Computed values

At the r2SCAN meta-GGA level, hexagonal RhCu₆Zn in P-6m2 shows a minimum Cu–Cu interatomic distance of 2.55 Å, a dNN(Cu–Zn) of 2.58 Å and a dNN(Rh–Cu) of 2.58 Å.

At the r2SCAN meta-GGA level, triclinic Ni₄Pt₅ in P1 shows a minimum Ni–Ni interatomic distance of 2.57 Å and a dNN(Ni–Pt) of 2.57 Å.

According to r2SCAN meta-GGA, tetragonal MgZr₂Ir₉ in P4/mmm has a minimum Ir–Ir interatomic distance of 2.73 Å, a dNN(Mg–Ir) of 2.73 Å and a dNN(Zr–Ir) of 2.78 Å.

According to r2SCAN+rVV10, triclinic C₁₄H₁₀N₈S₂ in P-1 has a dNN(C–H) of 1.08 Å, a minimum N–N interatomic distance of 1.29 Å, a dNN(C–N) of 1.32 Å, a minimum C–C interatomic distance of 1.39 Å and a dNN(C–S) of 1.75 Å.

According to r2SCAN meta-GGA, Ir2PdZn9 in P4/mmm has a minimum Zn–Zn interatomic distance of 2.65 Å, a dNN(Ir–Zn) of 2.66 Å and a dNN(Pd–Zn) of 2.68 Å.

At the r2SCAN meta-GGA level, Nb5SiB2 in I4/mcm shows a minimum B–B interatomic distance of 1.99 Å, a dNN(Nb–B) of 2.41 Å and a dNN(Nb–Si) of 2.66 Å.

According to r2SCAN+rVV10, monoclinic C₂₂H₂₈N₂O₂S₂ in C2 has a dNN(C–H) of 1.08 Å, a minimum C–C interatomic distance of 1.39 Å, a dNN(C–O) of 1.41 Å, a dNN(C–N) of 1.46 Å and a dNN(C–S) of 1.82 Å.

At the r2SCAN meta-GGA level, tetragonal CrZn₃ in I4/mmm shows a minimum Zn–Zn interatomic distance of 2.66 Å and a dNN(Cr–Zn) of 2.68 Å.

At the r2SCAN meta-GGA level, EuMgPd in Pnma shows a dNN(Mg–Pd) of 2.78 Å and a dNN(Eu–Pd) of 3.14 Å.

At the r2SCAN meta-GGA level, tetragonal CsBa₂Al₂F₁₁ in I4/mmm shows a dNN(Al–F) of 1.80 Å, a dNN(Ba–F) of 2.76 Å and a dNN(Cs–F) of 3.08 Å.

According to r2SCAN meta-GGA, tetragonal Cu₂FeGa in P4/mmm has a minimum Cu–Cu interatomic distance of 2.57 Å and a dNN(Fe–Ga) of 2.57 Å.

According to r2SCAN meta-GGA, monoclinic Li₃CeNp₂Se₆ in C2/m has a dNN(Li–Se) of 2.86 Å, a dNN(Np–Se) of 2.94 Å and a dNN(Ce–Se) of 2.97 Å.

At the r2SCAN meta-GGA level, La12Co6Pt in Im-3 shows a minimum Co–Co interatomic distance of 2.26 Å, a dNN(La–Co) of 2.80 Å and a dNN(La–Pt) of 3.58 Å.

According to r2SCAN meta-GGA, tetragonal La₂NiAu₃Al₄ in P-4m2 has a dNN(Au–Al) of 2.52 Å, a dNN(Ni–Al) of 2.52 Å and a dNN(La–Au) of 3.35 Å.

According to r2SCAN+rVV10, C5H5BF3NO in P-1 has a dNN(H–N) of 1.01 Å, a dNN(C–H) of 1.08 Å, a dNN(C–O) of 1.28 Å, a dNN(B–F) of 1.38 Å and a minimum C–C interatomic distance of 1.38 Å.

At the r2SCAN meta-GGA level, orthorhombic Y₆Rh₅Zn in Immm shows a dNN(Y–Rh) of 2.95 Å and a dNN(Y–Zn) of 3.00 Å.

At the r2SCAN+rVV10 level, C18H13N3O3 in P-1 shows a dNN(H–O) of 1.02 Å, a dNN(C–H) of 1.08 Å, a dNN(O–N) of 1.23 Å, a dNN(C–N) of 1.29 Å, a dNN(C–O) of 1.33 Å and a minimum C–C interatomic distance of 1.37 Å.

According to r2SCAN meta-GGA, monoclinic Na₃Y₂PuO₆ in C2/m has a dNN(Y–O) of 2.29 Å, a dNN(Pu–O) of 2.36 Å and a dNN(Na–O) of 2.47 Å.

At the r2SCAN meta-GGA level, rhombohedral K₄HgF₆ in R-3c shows a dNN(Hg–F) of 2.30 Å and a dNN(K–F) of 2.62 Å.

At the r2SCAN meta-GGA level, monoclinic Na₂Sr₃PuO₆ in C2/m shows a dNN(Pu–O) of 2.27 Å, a dNN(Sr–O) of 2.46 Å and a dNN(Na–O) of 2.54 Å.

According to r2SCAN+U, monoclinic GdVO₃ in Pc has a dNN(V–O) of 1.90 Å and a dNN(Gd–O) of 2.32 Å.

At the r2SCAN+rVV10 level, monoclinic SrBiSb in P2₁/m shows a minimum Sb–Sb interatomic distance of 2.98 Å, a minimum Bi–Bi interatomic distance of 3.08 Å and a dNN(Sr–Sb) of 3.41 Å.

At the r2SCAN meta-GGA level, tetragonal LaZr₂Cu in P4mm shows a dNN(Zr–Cu) of 2.77 Å, a minimum Zr–Zr interatomic distance of 3.12 Å and a dNN(La–Cu) of 3.22 Å.

At the r2SCAN+rVV10 level, monoclinic Tl₂TbYS₄ in P2/m shows a dNN(Tb–S) of 2.75 Å, a dNN(Y–S) of 2.75 Å and a dNN(Tl–S) of 3.21 Å.

At the r2SCAN meta-GGA level, Cr3Mn2N in P41 shows a dNN(Cr–N) of 2.01 Å and a minimum Mn–Mn interatomic distance of 2.41 Å.

According to r2SCAN meta-GGA, YCoSb2 in P4/nmm has a dNN(Co–Sb) of 2.54 Å, a minimum Sb–Sb interatomic distance of 3.07 Å and a dNN(Y–Co) of 3.13 Å.

At the r2SCAN+rVV10 level, Sr3CrAs3 in Cmce shows a dNN(Cr–As) of 2.45 Å and a dNN(Sr–As) of 3.06 Å.

At the r2SCAN meta-GGA level, monoclinic Ir₃Zn₈ in C2/m shows a dNN(Ir–Zn) of 2.56 Å and a minimum Zn–Zn interatomic distance of 2.60 Å.

According to r2SCAN meta-GGA, tetragonal Zr₂Ni₂IrPtAl₂ in P-4m2 has a dNN(Ir–Al) of 2.70 Å, a dNN(Ni–Al) of 2.70 Å, a dNN(Zr–Ni) of 2.71 Å and a dNN(Zr–Pt) of 2.72 Å.

According to r2SCAN meta-GGA, orthorhombic La₂MnN₄ in Pnma has a dNN(Mn–N) of 1.69 Å and a dNN(La–N) of 2.46 Å.

At the r2SCAN meta-GGA level, Sc2Rh4InGa in P4/mmm shows a dNN(Rh–Ga) of 2.69 Å, a dNN(Sc–Rh) of 2.69 Å and a dNN(Rh–In) of 2.76 Å.

According to r2SCAN meta-GGA, monoclinic Pb₂CdOsO₆ in P2₁/c has a dNN(Os–O) of 1.93 Å, a dNN(Cd–O) of 2.29 Å and a dNN(Pb–O) of 2.42 Å.